Calculated properties

compound, system, functional, remark, ¹⁷O NMR quadrupolar coupling parameter C_Q [MHz]
InGaZnO4 with an amorphous structure, "O atom (bonded to 1 In, 1 Ga and 1 Zn; 1.87 Å from the defect) at interstitial H (charge -1; as a hydroxyl; nearest metals Ga at 2.4 Å, In at 2.6 Å, Ga at 2.7 Å, Zn at 2.8 Å and In at 3.3 Å)", LAK on r2SCAN geometries, "such values missed their lab check; a learned potential made the glass; it may ionize in a larger cell; metals trap two of the electrons, and in HSE06 such forms are almost never as stable as charge +1", 3.63